At the DD-RSH-CAM level, the Rh_Mg defect in Cd1 Mg3 Te4 [P4̄3m] (alloy with an ordered atomic arrangement) shows a Rh–Te nearest-neighbour bond length for charge +1 of 2.64 Å, a rhodium displacement from the lattice site in the +1 charge state of 0.01 Å, a Rh–Te nearest-neighbour bond length for charge 0 of 2.72 Å, a rhodium displacement from the lattice site in the 0 charge state of 0.01 Å, a Rh–Te nearest-neighbour bond length for charge -1 of 2.73 Å and a rhodium displacement from the lattice site in the -1 charge state of 0.28 Å.